{"compound": "α-cristobalite SiO2(101) with 4.9 single silanols per nm²", "system": "gain peak (mostly the symmetric C-H stretch of CH3 bonded to Si) in the infrared difference spectrum (after less before, reacting groups only, field normal to the surface, 20 cm-1 line width) of the step Hf-O-H* + SiMe3(NMe2) → Hf-O-SiMe3* + HNMe2 (earlier: HfCl4 binds at O-H and loses Cl as HCl, then H2O replaces the grafted group's Cl with OH, releasing HCl (three times)), 1.6 nm² cell", "method": "r2SCAN+rVV10", "remark": "such values missed their lab check in r2SCAN+rVV10; the product may have lower forms", "band position (harmonic approximation) [cm-1]": 3016}